Calculated properties

crystal; symmetry; case; method; formation energy [eV per atom]
Ag; Amm2; no spin; r2SCAN+rVV10; 0.04